Calculated properties

Calculations on Ca2LaNbO6 (P21/c) with PBEsol yield an atomic volume of 14 Å³/atom. With PBEsol, we obtain for FeMn2Ge (P4/mmm) a magnetization M of 1.5 μ_B/atom. With TM, we obtain for ordered Cd0.25Hg0.75S (P-43m) (-3% equibiaxial strain in (110)) an atomic volume of 25 Å³/atom. With SevenNet-0 (machine-learned potential), we obtain for Pb2Ir3Co3Ca4 (R-3m) (+3% (0001) biaxial strain, out-of-plane dimension fixed) an energy relative to the unstrained structure of 20.87 meV/atom and a ⟨σ_∥⟩ (tension positive) of 5.285 GPa. Calculations on GeSn6C (R3m) (pressure: 4 GPa) with r²SCAN yield a density of states within about 0.2 eV of the Fermi energy of 0.299 states/eV per atom. Calculations on ordered Sr0.5Ca0.5Mg2Al2N4 (P1) (+2.25% equibiaxial strain in (001)) with GLLB-SC yield a calculated direct band gap of 4.390 eV. Calculations on ordered Hf0.5Ti0.5PdGe2 (P4mm) with HSE06 yield a bulk modulus of 132 GPa. With DD-r²SCANH, we obtain for C6H12N2PdS4 (P-1) (pressure: 6 GPa) a calculated band gap of 3.8 eV. With r²SCAN, we obtain for AlAu2 (C2/c) a density of states within about 0.2 eV of the Fermi energy of 0.241 states/eV per atom. With MS0, we obtain for Ta2CuLaO7Cl (P4/mmm) a magnetization M of 0.0 μ_B/atom. With PBEsol, we obtain for SnInO3 (P-31m) (-2.4% (0001) biaxial strain, out-of-plane dimension fixed) a 50th-percentile optical transition energy of 6.160 eV, an energy relative to the unstrained structure of 15.28 meV/atom and a ⟨σ_∥⟩ (tension positive) of -6.037 GPa. With PBEsol, we obtain for Fe3MgO4 (Pm-3m) (moments aligned in the same direction) a unit cell dimension a of 4.245 Å, a crystal density of 5.555 g/cm³ and a mean distance to the closest neighbouring atom of 2.122 Å.